Simulation summary

MoCr3O8 in P2/m, -2.4% uniaxial strain along [001] / revPBE / net magnetic moment: 0.59 μB per atom
WVS2Te2, sheet / PBE / net magnetic moment: 0.06 μB per atom
Ca2O4Ru in Cmce, #64, -1% isotropic strain within the (001) plane / PBEsol / net magnetic moment: 0.17 μB per atom
CoNi6Pt in P4/mmm, #123 / PBEsol / net magnetic moment: 0.72 μB per atom
Cr3O9Sn2 in Cc, #9 / PBE+U / net magnetic moment: 0.29 μB per atom
CoNi2Pd in F-43m, #216 / optB88-vdW / net magnetic moment: 0.84 μB per atom
IrLiNiO4 in P1, #1 / PBE+U / net magnetic moment: 0.00 μB per atom
Fe2IrNi5 in I4/mmm, at 4 GPa / PBE / net magnetic moment: 1.21 μB per atom
CaCoO2 in P4/mmm, #123, -2% [100] uniaxial strain / PBE / net magnetic moment: 0.45 μB per atom
CaSn2Ti2 in P4/nmm, #129 / LDA (remark: doubtful) / net magnetic moment: 0.10 μB per atom
tetragonal FeTe in P4/nmm, #129 / rev-vdW-DF2 / net magnetic moment: 0.98 μB per atom
Fe4P in P-43m, #215 / AM05 / net magnetic moment: 1.56 μB per atom